First-principles data

crystal & symmetry & method & remark & alloy formation enthalpy from the Pm parent compounds GeSn$_5$N$_8$ and GeHf$_5$N$_8$ [meV per atom] \\
\hline
GeHf$_3$N$_8$Sn$_2$ & Pm, no. 6 & r²SCAN & doubtful: it includes the strain energy of another functional's geometry & 12.80 \\